Ge4Si3C (P3m1), (11-20) surface, 7.5 Å film
functional: PET-OMat-S (machine-learned potential)
surface energy: 0.59 J/m2

TaNbC2 (11-20) (R-3m, #166), 4.7 Å thick layer
functional: DFT-PBEsol
remark: doubtful: it includes the strain energy of another functional's geometry
surface energy: 3.68 J/m2